Calculated properties

FrInO2 (I-42d) (+2% uniaxial strain along [100]) was studied in r2SCAN, where its static k value equals 13.0.

InGaAlN3 (#156) was studied in PBEsol (remark: doubtful), where its static k value equals 11.3.